{"compound": "tetragonal RhAu8(1 0 0) surface", "space_group": "I4/mmm, tetragonal", "method": "r²SCAN+rVV10", "γ_surf [J m⁻²]": 1.53}